Q: What does PBE+D3(BJ) give for monoclinic TiSn$_3$Se$_8$ [C2/m] (-1% biaxial strain in the (100) plane)?
A: The volume is 24.1 Å³ per atom.

Q: What does PBE+D3(BJ) give for hexagonal Al$_2$NP [P$\bar{6}$m2]?
A: The enthalpy of formation is 0.04 eV per atom.